Calculated properties

At the PBEsol on HSE06 geometries level, substitutional La on the Zr site paired with substitutional Si on the Zr site in monoclinic zirconium(IV) oxide (charge 0, spin 1/2, about C1 symmetry, nucleus: Zr with 7 O at 2.08 to 2.27 Å, 2.27 Å from the atom with the most spin) (remark: a lower, rearranged state exists) shows a quadrupole coupling eQVzz/h of ⁹¹Zr of -35.9 MHz and a net spin on the atom (in its Voronoi cell) of -0.011 electrons.